Calculated properties

| Formula | Case | Functional | Remark | Result |
|---|---|---|---|---|
| Ga(tBu)3 adsorbed on hydroxylated α-Al2O3(0001), with 15.3 bridging OH per nm² | non-dissociative adsorption, θ = 0.73 nm⁻² | rev-vdW-DF2//r2SCAN+rVV10 | not checked against measurements | adsorption energy (negative if bound) -0.79 eV |
| SiH4 adsorbed on zinc-blende ZnS(110), with one H2S for each top Zn, a third of them split into SH and H | non-dissociative adsorption, θ = 0.82 nm⁻² | RPBE-D3//r2SCAN+rVV10 | not checked against measurements; the surface is metastable, as it has a lower form | adsorption energy (negative if bound) -0.24 eV |
| MoOCl4 on amorphous SiO2 with fluorine at 4.1 per nm² | non-dissociative adsorption, θ = 0.69 nm⁻² | rev-vdW-DF2//r2SCAN+rVV10 | not checked against measurements; one small patch, and a learned potential made the glass; the surface is metastable, as it has a lower form; at best metastable, as a reacted form is lower in r2SCAN+rVV10 | adsorption energy (negative if bound) -0.55 eV |
| TiCl4 adsorbed on AlN(0001) with 3/4 ML F (three F per four top Al atoms) | non-dissociative adsorption, θ = 1.00 nm⁻² | rev-vdW-DF2//r2SCAN+rVV10 | not checked against measurements; the slab has an unscreened polarization field; a bond of the surface opens | adsorption energy (negative if bound) -2.20 eV |
| MeOH adsorbed on fluorinated wurtzite ZnO(10-10), with 11.9 F per nm² | non-dissociative adsorption, θ = 0.75 nm⁻² | r2SCAN+rVV10 | not checked against measurements; the surface is metastable, as it has a lower form | adsorption energy (negative if bound) -1.05 eV |
| HF adsorbed on fluorinated MgO(111), with 13.1 bridging F per nm² | coverage 1.09 per nm², intact | RPBE-D3//r2SCAN+rVV10 | not checked against measurements | adsorption energy (negative if bound) -0.15 eV |
| CH3CH2CH3* on the Ni-terminated δ-Ni2Si(100) surface (axes b < a < c) | - | optB88-vdW//rev-vdW-DF2 | the same calculation in rev-vdW-DF2 missed its lab check | adsorption energy E_ads (negative = bound) -0.58 eV; ΔE_form (ref. CH4(g) and H2(g)) 0.76 eV |
| CO adsorption on Si(100)-2×1 with a single Cl on each atom of every dimer | non-dissociative adsorption, θ = 0.85 nm⁻² | RPBE-D3//r2SCAN+rVV10 | not checked against measurements | adsorption energy (negative if bound) -0.10 eV |
| Mo(110) with adsorbed CHCCCH | - | r2SCAN+rVV10//rev-vdW-DF2 | the same calculation in rev-vdW-DF2 missed its lab check | adsorption energy E_ads (negative = bound) -6.32 eV; ΔE_form (ref. CH4(g) and H2(g)) 3.41 eV |
| CH3F* on Al/Co-terminated CoAl(110) | - | rev-vdW-DF2 | this method missed its lab check | adsorption energy E_ads (negative = bound) -0.22 eV; ΔE_f (vs. CH4(g), HF(g), H2(g)) 0.89 eV |
| CCl4 adsorbed on the bare (111) facet of Cu | non-dissociative adsorption, θ = 1.14 nm⁻² | vdW-DF2 | the same calculation in r2SCAN+rVV10 missed its lab check; at best metastable, as a reacted form is lower in r2SCAN+rVV10 | adsorption energy (negative if bound) -0.36 eV |
| SiClI3 on the Si-terminated PtSi(011) surface (axes b < a < c) | - | r2SCAN+rVV10//rev-vdW-DF2 | the same calculation in rev-vdW-DF2 missed its lab check; a pose with a barely broken bond is lower; some starts fell apart, so it may be short-lived | adsorption energy E_ads (negative = bound) -0.76 eV; formation energy ΔE_f with respect to gaseous HCl, SiH4, HI and H2 -3.62 eV |